Calculated properties

* Hf13 Mo3 N16 [R3m]: r2SCAN K0 280 GPa
* KAu5 [P6/mmm]: PBEsol formation energy from the elements -0.18 eV atom⁻¹
* Ag2 Rb1 S1 Se3 V1 [P1]: r2SCAN ε∞ (r2SCAN) 4.98
* NiAlTe2 [P-3m1]: r²SCAN+rVV10 ρ_calc 5.48 g/cm^3, formation energy ΔEcp relative to the most competing phases 175 meV/atom, cohesive energy 3.68 eV atom⁻¹, total density of states (TDOS) at EF 0.36 per eV per atom